DFT results

| Compound | Space group | System | Method | Remark | Substitution energy [eV] |
|---|---|---|---|---|---|
| BaSrTa₂O₆ | P4/mmm, No. 123 | Cl_O (site 1 of 3), 1 in 24 | r2SCAN meta-GGA | - | 5.3 |
| montroydite (HgO) | Pnma | N substituting for O, 1 in 16 | PBE+D3 | doubtful: it includes the strain energy of another functional's geometry | 3.3 |
| beta-Ge3N4 | P63/m | Al substituting for Ge, 1 in 12 | DFT (PBEsol) | doubtful: it includes the strain energy of another functional's geometry | -1.0 |
| Hf2ZrTiN4 | Pmmm | O substituting for N (next to 4 Hf and 2 Ti), 1 in 16 | DFT (PBEsol) | - | -1.3 |
| InTe | P63/mmc | As substituting for Te, 1 in 16 | DFT (PBEsol) | doubtful: it includes the strain energy of another functional's geometry | 0.9 |
| LuCu₅ | F-43m, No. 216 | Zn_Cu (16-fold site), 1 in 20 | DFT (PBEsol) | doubtful: it includes the strain energy of another functional's geometry | -0.3 |
| laitakarite (Bi₄Se₃) | - | Sb_Bi (next to 6 Se), 1 in 16 | DFT-LDA | doubtful: it includes the strain energy of another functional's geometry | 0.3 |
| Ag₂InGaTe₄ | I-4, No. 82 | Sn_Ga, 1 in 5 | DFT (PBE) | doubtful: it includes the strain energy of another functional's geometry | 0.8 |
| C | Ia-3 | Sn substituting for C, 1 in 32 | DFT (PBE) | doubtful: it includes the strain energy of another functional's geometry | 10.5 |
| beta-quartz-type BeF₂ | - | Sb_Be, 1 in 9 | DFT (PBEsol) | doubtful | 5.5 |
| Ca₅Si₃ | Fmmm, No. 69 | Ni_Si (8-fold site), 1 in 12 | r2SCAN meta-GGA | - | 2.3 |
| MoSSe | P-3m1, No. 164 | Cr_Mo, under -3% of biaxial strain in the (0001) plane (on the ordered crystal's own axes), 1 in 8 | PBE+D3(BJ) | doubtful | 0.6 |